First-principles data

fluorinated (-111) facet of m-HfO2 (θ_F = 18.3 nm⁻²), surface F atom (bonded to Hf, and to Mo of the adsorbate; level with the adsorbate-free surface's top heavy atom) beside intact adsorbed MoOCl4, adsorption density 0.76 nm⁻²
functional: r2SCAN on r2SCAN+rVV10 geometries
remark: the surface is metastable, as it has a lower form
ground-state q_Bader(F): -0.71 e
Q_Bader of F (final state, incl. core-hole charge): 0.00 e